Computed values

* bare a-HfO₂, reaction Ru(EtCp)2 → Ru(EtCp)* + EtCp* (Ru(EtCp)2 = bis(ethylcyclopentadienyl)ruthenium), cell footprint 1.19 nm²: r²SCAN+rVV10 (remark: not checked against measurements; one patch of a glass that a learned potential made) annealed-surface reaction energy, separated reactants to adsorbed products -0.91 eV
* dried a-SiO₂ with strained, exposed Si sites and 1.4 free OH/nm², reaction C6H6N* + H2 → aniline + H* at a full inhibitor layer of aniline (bound by aniline → C6H6N* + H*; 1.4 per nm²), cell footprint 1.45 nm²: optB88-vdW//r²SCAN+rVV10 (remark: r2SCAN+rVV10 missed its lab check on layers' densities and losses; one patch of a glass that a learned potential made; the slab has a lower form) adsorbed-product state energy with respect to the isolated reactants 0.58 eV, reaction energy to the fully separated products, referenced to the separated reactants 1.27 eV, ΔE, separated reactants → separated products, annealed surface 1.07 eV, energy cost of desorbing the volatile by-product 0.69 eV
* clean TiN(100), reaction 2 C2H5S* → C4H10S* + S* at a full inhibitor layer of ethanethiol (bound by EtSH → C2H5S* + ½ H2; 5.0 per nm²), cell footprint 1.78 nm²: optB88-vdW//r²SCAN+rVV10 (remark: r2SCAN+rVV10 missed its lab check on layers' densities and losses; other bonds change too; the products may lie far above their lowest places) reaction energy to the adsorbed products 0.15 eV